DFT results

[r²SCAN+rVV10//rev-vdW-DF2] reaction MoO2(acac)2(g) + 7/4 BH3(g) → Mo(s) + 7/4 BH2OC(CH3)(CHC(CH3)(O))(g) + 5/4 CO2(g) + 7/4 H2(g), acac: acetylacetonate (remark: this method missed its lab check, putting depositions too far uphill): electronic energy of reaction = -1.42 eV, Gibbs free energy of reaction at 200 °C and 1 bar partial pressure of each gas = -2.69 eV, Gibbs free energy of reaction at 300 °C and 1 bar partial pressure of each gas = -2.92 eV, Gibbs free energy of reaction at 400 °C and 1 bar partial pressure of each gas = -3.16 eV